| Compound | Space group | Functional | Result |
|---|---|---|---|
| tetragonal Pt6TiSc | P4/mmm, no. 123 | DFT-r2SCAN | absorption cross section per unit volume of a small sphere in water from 400 to 700 nm 7.1 μm²/μm³; absorption cross section per unit volume of a small sphere in water from 700 to 1350 nm 2.7 μm²/μm³ |
| tetragonal IrRuBaB2 | I-4m2, no. 119 | DFT-r2SCAN | electronic density of states N(E_F) with SO coupling 0.52 per eV per atom |
| monoclinic BiPb2LiSe4 | P2/m, no. 10 | r²SCAN+rVV10 | Se 4p orbital occupancy per atom 4.7; occupied Se 4p band center relative to the valence band maximum -2.41 eV |
| tetragonal Al4Rh3Co | P4/mmm, no. 123 | DFT-r2SCAN | magnetic moment per atom 0.06 Bohr magnetons per atom |
| FrPdIO6 | P312 | r²SCAN shifted to the HSE06 gap | static refractive index n(0) 2.03; high-frequency dielectric constant 4.13; RI at 589 nm 2.13; long-wavelength birefringence 0.222; birefringence at 589 nm 0.281; Abbe no. 13 |
| C19H19FeN | P21 | r²SCAN+rVV10 | electron effective mass m* 12.00 mₑ |
| triclinic C6H16Br6N4O4Re | P-1, no. 2 | r²SCAN+rVV10 | Pugh's ductility index (B/G) 2.31; longitudinal sound velocity v_L 2.97 km s⁻¹; transverse sound velocity 1.55 km s⁻¹; average speed of sound 1.74 km s⁻¹; Debye temperature θ_D 223 K; minimum lattice contribution to the thermal conductivity 0.62 W/m-K |
| monoclinic Au3Cu4Mg2 | C2/m, no. 12 | DFT-r2SCAN | real part of the relative permittivity at 633 nm -14; imaginary dielectric function ε_2(633 nm) 6.1 |
| orthorhombic ordered Hf0.25Zr0.75Co | Pmmm, no. 47 | DFT-r2SCAN | electronic density of states N(E_F) with SO coupling 0.50 per eV per atom; cohesive energy including spin-orbit coupling 5.51 eV per atom |
| monoclinic MgNa4Si2Se6 | C2, no. 5 | r²SCAN with spin–orbit coupling | valence-band spin splitting 54 meV; SOC-induced conduction-band spin splitting 0.00 meV |
| orthorhombic Ni2CaO4 | Pbcm, no. 57 | r²SCAN+U | magnetic moment per atom 0.29 Bohr magnetons per atom |
| monoclinic HoSm2Rb3Te6 | C2/m, no. 12 | r²SCAN+rVV10 shifted to the HSE06 gap | static refractive index n(0) 2.48; high-frequency dielectric constant 6.14; RI at 589 nm 2.78; long-wavelength birefringence 0.162; birefringence at 589 nm 0.298; direct absorption edge (α = 1 μm⁻¹) 2.78 eV |